DFT results

HSE06 predicts that a neutral As monovacancy (VAs) (site 3 of 5) in Ga5AlPAs5 (Cm) (supercell size: 36 atoms, reference: pure elements) (remark: doubtful: it includes the strain energy of another functional's geometry) has a ΔEf of 3.97 eV.